{"formula": "interstitial F at the coincidence interface of tetragonal MoSi2(110) with TiN(001)", "case": "one solute atom per 1.06 nm², matched at 6:12 surface cells, rotated by 1.7°, TiN strained by 2.7% and -3.8%", "xc": "r2SCAN", "remark": "not checked against measurements; an idealized interface, with no sites tried inside the TiN", "segregation energy from an interstitial site in bulk MoSi2 (negative if bound) (most stable site) [eV]": -4.02}